DFT results

* Al2MnTi5 in I4/mmm, No. 139: DFT (r2SCAN) 400–700 nm absorption cross section per volume of a sphere in water in the small-particle limit 12 μm²/μm³, 700–1350 nm absorption cross section per volume of a sphere in water in the small-particle limit 4.1 μm²/μm³
* PdPtScZr in F-43m, No. 216: DFT (r2SCAN) 400–700 nm absorption cross section per volume of a sphere in water in the small-particle limit 28 μm²/μm³, 700–1350 nm absorption cross section per volume of a sphere in water in the small-particle limit 6.1 μm²/μm³